Calculated properties

monoclinic scandium indium oxide Sc3InO6 (Pc, #7) | r2SCAN | formation energy referenced to the Pbcn phases of In2O3 and Sc2O3 9.648 meV/atom